compound, space group, method, result
C16H39NaO6Si3, "R3, #146", r2SCAN + spin-orbit coupling, spin splitting of the valence band 0.00 meV; spin-splitting energy ΔE (CB) 0.00 meV
Bi1 P2 S7 Tl2, "C2/c, #15", r2SCAN + spin-orbit coupling, spin splitting of the valence band 0.00 meV; valence-band spin-splitting coefficient α 0.00 eV Å; spin-splitting energy ΔE (CB) 0.00 meV; CB spin-splitting coefficient α 0.00 eV Å
Cl5 K1 Tl4, "Immm, #71", r2SCAN + spin-orbit coupling, spin splitting of the valence band 0.00 meV; valence-band spin-splitting coefficient α 0.00 eV Å; spin-splitting energy ΔE (CB) 0.00 meV; CB spin-splitting coefficient α 0.00 eV Å
C19H14N2O4, P-1, r2SCAN + spin-orbit coupling, spin splitting of the valence band 0.00 meV; valence-band spin-splitting coefficient α 0.00 eV Å; spin-splitting energy ΔE (CB) 0.00 meV; CB spin-splitting coefficient α 0.00 eV Å